With PET-OMat-S (machine-learned potential), we obtain for NbVN2 (Pmm2) an incompressibility of 325 GPa.
With MS2, we obtain for LiAgS (F-43m) an incompressibility of 58 GPa.
Calculations on HfN (P6_3mc) with GGA-PBEsol yield an incompressibility of 201 GPa. As measured, HfN (Fm-3m) has a bulk modulus of 260 GPa.
Calculations on Sr2Si (Fm-3m) (on the lattice of Ca2Si) with BLYP+D3(BJ) yield an incompressibility of 64 GPa.
With PET-MAD-S 1.6 (machine-learned potential), we obtain for Li2S3 (Cmc2_1) an incompressibility of 26 GPa.
Calculations on La2MnAlO6 (P4/mmm) with PET-OMat-S (machine-learned potential) yield an incompressibility of 164 GPa.
Calculations on rock-salt InN (Fm-3m) with DFT-LDA yield an incompressibility of 181 GPa. In the lab, it shows a bulk modulus of 170 GPa (rocksalt).
Calculations on CsKMgTe2 (P-4m2) with GGA-PBEsol yield an incompressibility of 20 GPa.
With MACE-MPA-0 (machine-learned potential), we obtain for ScPdSn (F-43m) an incompressibility of 77 GPa.
Calculations on GaAlS3 (R-3) with DFT-LDA yield an incompressibility of 103 GPa.
With GGA-PBEsol, we obtain for hexagonal close-packed Ti an incompressibility of 119 GPa. Experiment gives it a bulk modulus of 108.4 GPa (α).
Calculations on TiSi3C4 (P-4m2) with MACE-MPA-0 (machine-learned potential) yield an incompressibility of 181 GPa.
With GGA-PBEsol, we obtain for delafossite ScAgO2 (R-3m) an incompressibility of 137 GPa.
With DFT-LDA, we obtain for Ga3AlAs3Sb (Pmm2) an incompressibility of 69 GPa.
Calculations on In2GaAlO6 (P-6m2) with GGA-PBEsol yield an incompressibility of 192 GPa.
With PET-OMat-S (machine-learned potential), we obtain for Fe4Co3Ni (P4/mmm) an incompressibility of 165 GPa.
Calculations on Hf4PtMg (C2/m) with SevenNet-l3i5 (machine-learned potential) yield an incompressibility of 111 GPa.
Calculations on Y3AlN4 (Pm) with r2SCAN meta-GGA yield an incompressibility of 129 GPa.
Calculations on ordered InP0.5As0.5 (R3m) with DFT-LDA yield an incompressibility of 64 GPa.
Calculations on Ba3HfPb2O9 (P4/mmm) with SevenNet-l3i5 (machine-learned potential) yield an incompressibility of 118 GPa.
With GGA-PBEsol, we obtain for In6P3As2Sb (P-4m2) an incompressibility of 58 GPa.
Calculations on ordered HgS0.2Te0.8 (I4/mmm) with PET-MAD-S 1.6 (machine-learned potential) yield an incompressibility of 50 GPa.
With MACE-MPA-0 (machine-learned potential), we obtain for Mg2GeSiO6 (R3) an incompressibility of 176 GPa.
Calculations on Lu3GaO6 (R3) with MACE-MPA-0+D3(BJ) (machine-learned potential) yield an incompressibility of 163 GPa.